First-principles data

Within DFT-PBEsol, the band of the O-H stretch of weakly hydrogen-bonded OH bonded to Si (2 modes per cell) at the reacting site before the step O-MoCl4* + BEt3 → O-MoEtCl3* + BEt2Cl (earlier: MoCl5 binds at O-H and loses Cl as HCl) on (101)-oriented alpha-cristobalite SiO2 with 4.9 Q3 Si-OH surface sites per nm² (cell area 1.6 nm²) (remark: not checked against measurements) is found to have an infrared intensity (per cell, field normal to the surface) of 210 km/mol.